DFT results

Task: estimate the r2SCAN result for MgNiIr2 [Cm].
Answer: mean Bader charge on magnesium atoms 1.61 e, mean Bader charge on nickel atoms -0.08 e and mean Bader charge on iridium atoms -0.76 e

Q: What does r2SCAN+rVV10 give for monoclinic FeTa2S6 [C2/m]?
A: The mean Bader charge on iron atoms is 0.80 e, the mean Bader charge on tantalum atoms is 2.06 e and the mean Bader charge on sulfur atoms is -0.82 e.

Q: What does r2SCAN+rVV10 give for monoclinic Rb3LiTl4Cl8 [C2/m]?
A: The mean Bader charge on rubidium atoms is 0.84 e, the mean Bader charge on lithium atoms is 0.94 e, the mean Bader charge on thallium atoms is 0.72 e and the mean Bader charge on chlorine atoms is -0.80 e.

Task: estimate the r2SCAN result for tetragonal Hf2Fe5SiB2 [P4/mbm].
Answer: mean Bader charge on hafnium atoms 1.59 e, mean Bader charge on iron atoms -0.24 e, mean Bader charge on silicon atoms -0.25 e and mean Bader charge on boron atoms -0.86 e

Task: estimate the r2SCAN+U result for trigonal RbMgUCl6 [P-31c].
Answer: mean Bader charge on rubidium atoms 0.90 e, mean Bader charge on magnesium atoms 1.75 e, mean Bader charge on uranium atoms 2.14 e and mean Bader charge on chlorine atoms -0.80 e

Task: estimate the r2SCAN result for rhombohedral Mn2GaC [R3m].
Answer: mean Bader charge on manganese atoms 0.80 e, mean Bader charge on gallium atoms -0.24 e and mean Bader charge on carbon atoms -1.36 e

Q: What does r2SCAN+U give for rhombohedral Mn3CrO6 [R-3]?
A: The mean Bader charge on manganese atoms is 1.82 e, the mean Bader charge on chromium atoms is 1.90 e and the mean Bader charge on oxygen atoms is -1.23 e.

Q: What does r2SCAN give for orthorhombic LaZnInS3 [Pnma]?
A: The mean Bader charge on lanthanum atoms is 1.94 e, the mean Bader charge on zinc atoms is 0.90 e, the mean Bader charge on indium atoms is 0.70 e and the mean Bader charge on sulfur atoms is -1.18 e.

Q: What does r2SCAN+rVV10 give for cubic PtBi3 [Im-3]?
A: The mean Bader charge on platinum atoms is -0.85 e and the mean Bader charge on bismuth atoms is 0.28 e.

Task: estimate the r2SCAN result for tetragonal Sr2NiIr3Ge4 [P-4m2].
Answer: mean Bader charge on strontium atoms 1.40 e, mean Bader charge on nickel atoms -0.11 e, mean Bader charge on iridium atoms -1.16 e and mean Bader charge on germanium atoms 0.19 e

Task: estimate the r2SCAN result for orthorhombic SrRhSn4 [Cmcm].
Answer: mean Bader charge on strontium atoms 1.36 e, mean Bader charge on rhodium atoms -1.02 e and mean Bader charge on tin atoms -0.08 e

Q: What does r2SCAN give for orthorhombic Ca2AlSi [Amm2]?
A: The mean Bader charge on calcium atoms is 1.35 e, the mean Bader charge on aluminum atoms is -0.26 e and the mean Bader charge on silicon atoms is -2.44 e.